rMS-RPBEl run on MgTlAsCl6 (space group P312) finished: electron effective mass = 1.73 m_0
PET-OMAD-S (machine-learned potential) run on YCN2F (space group Cmcm) (remark: without LO-TO splitting) finished: highest optical phonon frequency at Γ = 2087 cm^-1
r2SCAN-L run on RuCuAl6 (space group Fm-3m) finished: volume = 14.2 Å3/atom
DFT (r2SCAN) run on Li2CdSnTeSe3 (space group Cm) finished: formation energy = -0.86 eV/atom
PET-MAD-S 1.6 (machine-learned potential) run on Pd9Al2In (space group Immm) finished: formation energy = -0.59 eV/atom
hybrid DFT (HSE06) run on ordered SrCaMgAs0.5P1.5 (space group Cm), [001]–[010] shear strain: +0.75% (remark: without LO-TO splitting) finished: highest optical phonon frequency at Γ = 344 cm^-1
optPBE-vdW run on Zr3S3SeTe2 (space group Cm), +3% (001) biaxial strain, out-of-plane dimension fixed finished: calculated minimum direct band gap = 0.518 eV
r2SCAN+D4 run on Na2LaBiSe2S2 (space group P2/m) finished: reciprocal of the direction-averaged inverse hole effective mass = 0.525 m_0
v2-sregTM run on Si4CGe3 (space group Amm2), at a pressure of 6 GPa finished: electronic density of states near the Fermi level (within about 0.2 eV) = 0.067 states/eV per atom
MACE-MPA-0 (machine-learned potential) run on KNaCu2Te2 (space group P-3m1) finished: bulk modulus B_0 = 29 GPa
HSEsol run on γ′-tetracobalt nitride, +2.4% (001) biaxial strain finished: calculated band gap E_g = 0.00 eV
r2SCAN+rVV10 run on Cu2CdSnTe4 (space group I-42m), +0.75% uniaxial strain along [100] finished: volume = 29.8 Å3/atom